Relaxed structures from a DFT study of a free-standing 0.4 nm thick (11-20) film of Ni2Al3 (P-3m1); 2 atomic layers

They can include metastable forms, forms that only their symmetry keeps from distorting, and reference structures, such as a clean host or a free molecule. Many lattices were held, and may come from another functional.

A film (6 Al and 4 Ni atoms), relaxed in PBEsol:
10
Lattice="4.8657 0 0 0 6.9292 0 0 0 17" pbc="T T F"
Al 0 3.465 7.403
Al 1.717 1.115 7.55
Ni 4.165 1.115 7.595
Ni 0.701 5.814 7.595
Al 3.149 5.814 7.55
Ni 0.701 2.349 9.405
Al 3.149 2.349 9.45
Al 1.717 4.58 9.45
Ni 4.165 4.58 9.405
Al 0 0 9.597

A film (6 Al and 4 Ni atoms), relaxed in r2SCAN:
10
Lattice="4.8657 0 0 0 6.9292 0 0 0 17" pbc="T T F"
Al 0 3.465 7.419
Al 1.714 1.111 7.556
Ni 4.163 1.118 7.589
Ni 0.703 5.811 7.589
Al 3.152 5.819 7.556
Ni 0.703 2.347 9.411
Al 3.152 2.354 9.444
Al 1.714 4.575 9.444
Ni 4.163 4.582 9.411
Al 0 0 9.581
